DFT results

Task: estimate the r2SCAN+rVV10 result for the etch step (*O)3SiCl + HF(g) + H2O(g) → (*O)2SiClF + *OH + H2O(g) (HF breaking the Si-O back bond, with H2O as the proton's relay) on α-cristobalite SiO2(101) with 4.9 Cl per nm² (1.63 nm² cell).
Answer: Si-F distance at the transition state (a bond that the reaction forms) 1.59 Å, O-H bond length at the saddle point, shorter of two new bonds 0.96 Å, O-H distance at the TS (longer of the two bonds formed) 1.00 Å, fluorine–hydrogen separation in the transition state for the bond that breaks 2.27 Å, oxygen–hydrogen separation in the transition state for the bond that breaks 1.67 Å and silicon–oxygen separation in the transition state for the bond that breaks 2.56 Å

Q: What does r2SCAN+rVV10 give for the etch step (*Ge)2(*GeH)Si(OH) + HF(g) → (*Ge)(*GeH)SiF(OH) + *GeH (HF breaking the Si-Ge back bond) on Si0.5Ge0.5(100) surface with OH on the Si atom and H on the Ge atom of every dimer, on alternating sides of the dimer row (at the Si that starts bonded to O at 1.66, Ge at 2.38, Ge at 2.39 and Ge at 2.46 Å, whose 2.38 Å bond breaks, 1.22 nm² cell) (remark: one random arrangement of the alloy)?
A: The Si-F distance at the transition state (a bond that the reaction forms) is 2.08 Å, the Ge-H distance at the transition state (a bond that the reaction forms) is 1.74 Å, the fluorine–hydrogen separation in the transition state for the bond that breaks is 1.33 Å, the silicon–germanium separation in the transition state for the bond that breaks is 2.73 Å and the lower bound on the imaginary frequency of the transition state is 790 cm-1.